First-principles data

- MgNi$_4$O$_8$ (magnesium nickel oxide) (R$\bar{3}$m, no. 166), (01$\bar{1}$2)-oriented surface: r2SCAN+U surface formation energy 1.17 J m-2
- Pd$_3$S (palladium sulfide) (Cmcm, no. 63), (101)-oriented surface: r2SCAN+rVV10 surface formation energy 1.40 J m-2
- 1T-platinum disulfide (P$\bar{3}$m1, no. 164), (0001)-oriented surface: r2SCAN+D4 surface formation energy 0.17 J m-2
- LiB6 (Pm-3m), (111) surface: r²SCAN surface formation energy 1.62 J m-2
- SrIrIn4 (Pmma), (101) surface: r²SCAN surface formation energy 0.89 J m-2
- Ag4 S5 Te1 (I4/m, no. 87), (001)-oriented surface: r2SCAN+rVV10 surface formation energy 0.52 J m-2
- Sr$_3$AlAs$_3$ (strontium aluminum arsenide) (Cmce, no. 64), (100)-oriented surface: r2SCAN+rVV10 surface formation energy 0.59 J m-2
- A15 Zr$_3$Au (Pm$\bar{3}$n, no. 223), (310)-oriented surface: r2SCAN+rVV10 surface formation energy 2.18 J m-2
- calcium tungstate (I4$_1$/a, no. 88), (101)-oriented surface: r²SCAN surface formation energy 0.70 J m-2
- ZrMoSi (zirconium molybdenum silicide) (Pnma, no. 62), (210)-oriented surface: r²SCAN surface formation energy 2.24 J m-2
- Ag$_2$S$_3$ (silver sulfide) (C2/c, no. 15), (11$\bar{2}$)-oriented surface: r²SCAN surface formation energy 0.26 J m-2
- TiVP (titanium vanadium phosphide) (Pnma, no. 62), (112)-oriented surface: r²SCAN surface formation energy 2.34 J m-2
- Fe6CoSi (P4/mmm), (103) surface: r²SCAN surface formation energy 2.54 J m-2
- protactinium diphosphide (P4/nmm, no. 129), (001)-oriented surface: r2SCAN+rVV10 surface formation energy 1.03 J m-2
- C1 Ru2 Si1 Y1 (Cmcm, no. 63), (112)-oriented surface: r²SCAN surface formation energy 1.78 J m-2
- La$_4$IrO$_7$ (lanthanum iridium oxide) (C2/m, no. 12), (20$\bar{3}$)-oriented surface: r²SCAN surface formation energy 0.89 J m-2
- Ti$_3$NbC$_4$ (titanium niobium carbide) (Cmmm, no. 65), (010)-oriented surface: r²SCAN surface formation energy 1.68 J m-2
- Ba$_3$Nb$_2$S$_7$ (barium niobium sulfide) (I4/mmm, no. 139), (100)-oriented surface: r²SCAN surface formation energy 0.53 J m-2
- Th2Ge (I4/mcm), (312) surface: r²SCAN surface formation energy 1.36 J m-2
- Na4Ge2Te5 (P-1), (101) surface: r²SCAN surface formation energy 0.21 J m-2
- Ho3ScO6 (R-3), (21-31) surface: r2SCAN+rVV10 surface formation energy 1.63 J m-2
- Zn2TlSb2 (I4cm), (110) surface: r²SCAN surface formation energy 0.32 J m-2
- NaAg3HfTe4 (P-43m), (100) surface: r²SCAN surface formation energy 0.28 J m-2
- chalcopyrite MgSnP$_2$, (103)-oriented surface: r2SCAN+rVV10 surface formation energy 0.97 J m-2